Computed values

Compound  Symmetry  System  Theory  Remark  Result
CeRu2Ge2  #139  neutral vacancy on the Ce sublattice (VCe), 25 atoms/cell  PBEsol  doubtful  net spin magnetization integrated over the cell 2.121 Bohr magnetons
Na2ZnGe2Se6  #69  substitutional P impurity at the Se site (PSe) (2-fold site), 1/24 substitution  r2SCAN  -  net spin magnetization integrated over the cell 1 Bohr magnetons; maximum site-projected spin moment 0.453 Bohr magnetons
Ba2MgF6  P-3m1  O substituting for F, 1 in 18  r2SCAN+rVV10  -  net spin magnetization integrated over the cell 1 Bohr magnetons; maximum site-projected spin moment 0.847 Bohr magnetons
TiTaMoRh  #216  substitutional Fe impurity at the Mo site (FeMo), 1/8 substitution  TASK  doubtful  net spin magnetization integrated over the cell 1.939 Bohr magnetons; maximum site-projected spin moment 2.477 Bohr magnetons
tetragonal STO  -  substitutional As impurity at the O site (AsO) (6-fold site), 1/24 substitution  PBEsol  -  net spin magnetization integrated over the cell 1 Bohr magnetons; maximum site-projected spin moment 0.353 Bohr magnetons
La2GeI2  #166  substitutional Te impurity at the I site (TeI), dopant: Te, 7.14%  HSE06  -  net spin magnetization integrated over the cell 1 Bohr magnetons; maximum site-projected spin moment 0.061 Bohr magnetons
In5GaSe4S2  #156  substitutional P impurity at the S site (PS) (site 2 of 2), 1/6 substitution  r2SCAN+D4  -  net spin magnetization integrated over the cell 1 Bohr magnetons; maximum site-projected spin moment 0.323 Bohr magnetons
CuSiO3 (copper metasilicate)  #51  substitutional Nb impurity at the Si site (NbSi), dopant: Nb, 25%  PBEsol+SOC  not the ground state  net spin magnetization integrated over the cell 2.993 Bohr magnetons; maximum site-projected spin moment 0.495 Bohr magnetons; largest absolute orbital contribution to an atom's magnetic moment 0.046 Bohr magnetons
Ta2WVS8  P-6m2  Br substituting for S (site 4 of 4), 1 in 24  rVV10  doubtful  net spin magnetization integrated over the cell 3.81 Bohr magnetons
Cd5ZnSTe5  #156  neutral vacancy on the Cd sublattice (VCd) (site 3 of 5), 36 atoms/cell  r2SCAN  doubtful: the moment doesn't fit the electron count, so bands are partly filled on this k-mesh  net spin magnetization integrated over the cell 0.948 Bohr magnetons; maximum site-projected spin moment 0.162 Bohr magnetons
Pb7SSe4Te2  #107  neutral vacancy on the Se sublattice (VSe) (site 4 of 4), 28 atoms/cell  GAM  -  net spin magnetization integrated over the cell 0.000 Bohr magnetons; maximum site-projected spin moment 0.000 Bohr magnetons
Zr2TiS6  #164  substitutional N impurity at the S site (NS) (site 2 of 3), 1/24 substitution  DD-PBE0  doubtful  net spin magnetization integrated over the cell 0.500 Bohr magnetons; maximum site-projected spin moment 0.138 Bohr magnetons